{"formula": "GeSiCSn", "sg": "R3m, #160", "case": "neutral vacant silicon site (VSi), -2% biaxial strain in the (0001) plane of the ordered structure, 28-atom supercell", "xc": "optB88-vdW", "DOS near EF (about ±0.4 eV) [states/eV per atom]": 0.166}
{"formula": "AlCu3Ag4", "sg": "Pmm2, #25", "case": "cadmium-for-silver substitution (CdAg) (next to 10 Ag and 2 Cu), Cd doping level: 12.5%", "xc": "PBEsol", "DOS near EF (about ±0.4 eV) [states/eV per atom]": 0.289}
{"formula": "strontium copper tungstate", "sg": "I4/m, #87", "xc": "vdW-DF-cx", "remark": "doubtful", "DOS near EF (about ±0.4 eV) [states/eV per atom]": 0.323}
{"formula": "B1 yttrium antimonide", "case": "neutral vacant yttrium site (VY), 32 atoms per supercell", "xc": "vdW-DF2", "DOS near EF (about ±0.4 eV) [states/eV per atom]": 0.282}